Simulation summary

Calculations on Sr2Au2CoO2S2 (space group I4/mmm) with PBEsol yield an E_f of -1.23 eV per atom.
With GFN1-xTB (tight binding), we obtain for B4N2PAs (space group P3m1) (+0.75% shear strain between [11-20] and [0001]) a lowest Γ-point phonon frequency excluding acoustic modes (imaginary reported as negative) of 127.5 cm⁻¹.
Calculations on MgYCuZn (space group F-43m) (at the lattice parameters of MgScCuZn) with PBEsol yield an average DOS within approximately ±0.2 eV of the Fermi level of 0.462 states/eV per atom and an average Fermi velocity of 5.282 10⁵ m/s.
Calculations on chalcopyrite silver selenogallate (space group I-42d) (uniaxial [110] strain of +2.4%, laterally clamped) with PET-OMAD-S+D3(BJ) (machine-learned potential) yield a lowest Γ-point phonon frequency excluding acoustic modes (imaginary reported as negative) of 20.28 cm⁻¹.
Calculations on Y5InN6 (space group P2/m) (+2.4% biaxial strain in the (010) plane) with HSE06 yield a computed smallest valence-to-conduction band gap at the same k-point of 1.550 eV, an E_strained − E_unstrained of 18.27 meV/atom and an avg. in-plane stress (+ = tension) of 8.300 GPa.
With TASK, we obtain for Al6P2AsSb3 (space group P3m1) a hole effective mass (harmonic mean over directions) of 0.324 m0.
Calculations on delafossite copper aluminum dioxide (space group R-3m) with r2SCAN yield a unit-cell parameter a of 2.845 Å, a cell parameter along the c axis of 16.94 Å, a density of 5.140 g/cm3, a ⟨dNN⟩ of 1.872 Å and an average distance from O to its 4 nearest neighbors of 1.893 Å. As measured, it has a = 2.857, c = 16.939 Å (delafossite) and a density of 5.104 g/cm³ (rhombohedral, X-ray).
With PBEsol+DMFT, we obtain for CaCuRuGe2 (space group I-4m2) a computed band-gap energy of 0.00 eV.
Calculations on GaAl4Sb5 (space group I-4m2) with PBEsol yield an E_f of -0.11 eV per atom.
With optPBE-vdW, we obtain for BeHg2Te3 (space group Cmc2_1) a computed band-gap energy of 0.24 eV.
With PBEsol, we obtain for Mg2AuCu (space group Fm-3m) (remark: doubtful: two programs disagree under PBEsol) an electrical resistivity at 300 K of 5.7 μΩ·cm.
With r²SCAN+rVV10+SOC, we obtain for YBiSe2F2 (space group Pm) an excess enthalpy over a mechanical mixture of P3m1 BiSeF and P3m1 YSeF of -23.42 meV/atom.
Calculations on sodium potassium fluorosilicate (KNaSiF6) (space group P312) with r2SCAN yield a lowest Γ-point phonon frequency excluding acoustic modes (imaginary reported as negative) of 37.84 cm⁻¹, an orientationally averaged electronic relative permittivity εr,∞ of 1.724, a long-wavelength index of refraction (isotropic average) of 1.313 and a birefringence n∥ − n⊥ relative to the optic axis of -0.006.
With rVV10, we obtain for LiScI4 (space group P2/m) an arithmetic mean of the Voigt and Reuss shear moduli of 8.74 GPa, a Young's modulus (Voigt–Reuss–Hill average) of 22.49 GPa and a VRH Poisson's ratio of 0.286.
Calculations on LaPtGaN (space group P4/nmm) with PBEsol (remark: without LO-TO splitting) yield an ω_max(Γ) of 614 cm⁻¹.
With PBEsol, we obtain for Y3PdIn2 (space group P-3m1) a lowest Γ-point phonon frequency excluding acoustic modes (imaginary reported as negative) of -46.84 cm⁻¹.